{"compound": "CoSi2", "space_group": "Fm-3m, cubic", "system": "1/2[1-10](110) slip, between atomic planes 1.88 Å apart", "method": "r2SCAN meta-GGA", "remark": "not checked against measurements", "unstable stacking energy, atoms relaxed only perpendicular to the fault plane [mJ/m²]": 1865, "normalised shear displacement at the peak of the γ-line, out-of-plane relaxation only": 0.5, "τ_max (relaxed only along the normal) [GPa]": 15.43}
{"compound": "BeTe", "space_group": "F-43m, cubic", "system": "1/6[11-2](111) slip, in the glide set", "method": "PBEsol on r²SCAN geometries", "remark": "not checked against measurements", "unstable stacking energy, atoms relaxed only perpendicular to the fault plane [mJ/m²]": 920, "GSFE at full slip (normal relaxation only) [mJ/m²]": 16.2}
{"compound": "AlAs", "space_group": "F-43m, cubic", "system": "1/6[11-2](111) slip, in the glide set, under 2% tensile biaxial strain in the plane", "method": "PBEsol on r²SCAN geometries", "remark": "not checked against measurements", "unstable stacking energy, atoms relaxed only perpendicular to the fault plane [mJ/m²]": 1200, "GSFE at full slip (normal relaxation only) [mJ/m²]": 27.3}
{"compound": "BAs", "space_group": "F-43m", "system": "slip by 1/2[1-10] on (111), in the shuffle set, with 10×10²⁰ free holes per cm³", "method": "PBEsol on r²SCAN geometries", "remark": "not checked against measurements", "unstable stacking-fault energy, also relaxed sideways [mJ/m²]": 2695}
{"compound": "InP", "space_group": "F-43m", "system": "slip by 1/6[11-2] on (111), in the glide set, beside an intrinsic fault, as in twinning", "method": "HSE06 on r²SCAN geometries", "remark": "not checked against measurements", "unstable stacking energy measured from the perfect lattice, with relaxation only perpendicular to the slip plane [mJ/m²]": 1119, "generalized stacking fault energy (GSFE) at the end of the slip path, referenced to the perfect crystal, relaxed only normal to the fault plane [mJ/m²]": 18.7}
{"compound": "CdS", "space_group": "F-43m", "system": "slip by 1/2[1-10] on (110)", "method": "PBEsol on r²SCAN geometries", "remark": "not checked against measurements", "unstable stacking-fault energy, also relaxed sideways [mJ/m²]": 620}
{"compound": "Ru", "space_group": "P6_3/mmc, hexagonal", "system": "1/3[-12-10](10-11) slip", "method": "r2SCAN meta-GGA", "remark": "not checked against measurements", "unstable stacking energy, atoms relaxed only perpendicular to the fault plane [mJ/m²]": 1709, "normalised shear displacement at the peak of the γ-line, out-of-plane relaxation only": 0.5, "τ_max (relaxed only along the normal) [GPa]": 23.65}
{"compound": "PdSi", "space_group": "Pnma, orthorhombic", "system": "shear displacement by [100] across the (010) plane, between atomic planes 1.72 Å apart, axes b < a < c", "method": "RPBE on r²SCAN geometries", "remark": "not checked against measurements", "unstable stacking energy, atoms relaxed only perpendicular to the fault plane [mJ/m²]": 1103}
{"compound": "Sn", "space_group": "I4_1/amd, tetragonal", "system": "shear displacement by [100] across the (010) plane", "method": "r2SCAN meta-GGA", "remark": "not checked against measurements", "unstable stacking energy, atoms relaxed only perpendicular to the fault plane [mJ/m²]": 424, "normalised shear displacement at the peak of the γ-line, out-of-plane relaxation only": 0.29, "τ_max (relaxed only along the normal) [GPa]": 4.13}
{"compound": "TiAl3", "space_group": "I4/mmm, tetragonal", "system": "shear displacement by [010] across the (001) plane, between atomic planes 2.14 Å apart", "method": "LDA on r²SCAN geometries", "remark": "not checked against measurements", "unstable stacking energy, atoms relaxed only perpendicular to the fault plane [mJ/m²]": 2033}
{"compound": "InAs", "space_group": "F-43m", "system": "slip by 1/2[1-10] on (111), in the shuffle set", "method": "LDA on r²SCAN geometries", "remark": "not checked against measurements", "unstable stacking-fault energy, also relaxed sideways [mJ/m²]": 687}
{"compound": "Zr", "space_group": "P6_3/mmc, hexagonal", "system": "1/3[-1-123](11-22) slip", "method": "PBEsol on r²SCAN geometries", "remark": "not checked against measurements", "unstable stacking-fault energy, also relaxed sideways [mJ/m²]": 739}
{"compound": "C", "space_group": "Fd-3m", "system": "slip by 1/2[1-10] on (111), in the shuffle set, under 3% compressive strain along the plane's normal, counting the work against that constant stress", "method": "PBEsol on r²SCAN geometries", "remark": "not checked against measurements", "unstable stacking energy, atoms relaxed only perpendicular to the fault plane [mJ/m²]": 10802}
{"compound": "CuPd", "space_group": "Pm-3m, cubic", "system": "1/2[11-1](112) slip", "method": "PBEsol on r²SCAN geometries", "remark": "not checked against measurements", "unstable stacking energy, atoms relaxed only perpendicular to the fault plane [mJ/m²]": 534, "GSFE at full slip (normal relaxation only) [mJ/m²]": 204}
{"compound": "GaSb", "space_group": "F-43m", "system": "slip by 1/2[1-10] on (110)", "method": "HSE06 on r²SCAN geometries", "remark": "not checked against measurements; the cell has little or no gap", "unstable stacking energy, atoms relaxed only perpendicular to the fault plane [mJ/m²]": 1331}
{"compound": "TiO2", "space_group": "P4_2/mnm, tetragonal", "system": "shear displacement by [001] across the (110) plane, between atomic planes 0.71 Å apart", "method": "r2SCAN meta-GGA", "remark": "not checked against measurements", "unstable stacking energy, atoms relaxed only perpendicular to the fault plane [mJ/m²]": 1334, "normalised shear displacement at the peak of the γ-line, out-of-plane relaxation only": 0.5, "τ_max (relaxed only along the normal) [GPa]": 18.78}